First-principles data

compound, space group, measured, theory, bulk modulus [GPa]
orthorhombic CeVO4F, Pnma, -, r2SCAN+U, 90
rhombohedral Bi3InSe6, R3m, -, r2SCAN+rVV10, 34
rhombohedral Ra3Sc4O9, R-3m, -, r2SCAN, 131
tetragonal Cu6Fe2SnS8, P-4m2, -, r2SCAN, 77
orthorhombic PbLu2Se4, Pnma, -, r2SCAN, 54
cubic Lu3Ni6Al2, Im-3m, -, r2SCAN, 118
beta-niobium subnitride, -, -, r2SCAN, 271
B1 strontia, -, bulk modulus = 91 GPa, r2SCAN+rVV10, 97